First-principles data

(10-10)-oriented Li4SrP2 surface [R-3m, rhombohedral], film thickness 6.1 Å by DFT (PBE) (remark: doubtful: it includes the strain energy of another functional's geometry) => γ_surf 0.97 J/m²
Pb2O3 [P21/c], (010) surface, 8.6 Å film by DFT (PBE) => γ_surf 0.50 J/m²
(010)-oriented In3Ga2P4As surface [Imm2, orthorhombic], film thickness 8.1 Å by r2SCAN meta-GGA (remark: doubtful: it includes the strain energy of another functional's geometry) => γ_surf 0.73 J/m²
SiC [Imm2, orthorhombic], N dopant on a C site (NC), +2.25% (110) epitaxial strain, dopant fraction 1/16 by DFT (PBE) => a 3.065 Å, b lattice parameter 3.166 Å, length of lattice vector c 4.478 Å, average nearest-neighbor distance at the 4-coordinate dopant site 1.960 Å, ΔV/V (per-atom volumes) -0.469 %
WMo3N4 [P-3m1, trigonal], neutral missing N atom (VN) (next to 3 Mo and 3 W), cell size N_atoms = 32 by DFT (PBEsol) => mean density of states in a window of roughly ±0.4 eV centred on EF 0.419 states/eV per atom
Sc2Te3 [R-3m, rhombohedral], nanosheet, 3 ML by PBE+D3(BJ) (remark: doubtful: the gap is so narrow that the bands may be inverted) => hole effective mass mh* harmonically averaged over directions 0.162 m_e
Sb2Te3 [Pnma] by DFT-LDA => me* 0.20 m_e
RhCo2 [P-3m1] by SevenNet-0 (machine-learned potential) => c44 58.18 GPa